Formula, Space group, System, Functional, Remark, Result
VTe₂, "P3̄m1, #164", -, DFT-HSE06, -, maximum spin magnetic moment on a single atom 1.864 μ_B
ScBi₃O₆, "P2₁/c, #14", "(010) surface plane, 12.3 Å film", DFT-HSE06, doubtful: the cell may not be fully relaxed, E_vac − E_VBM 6.14 eV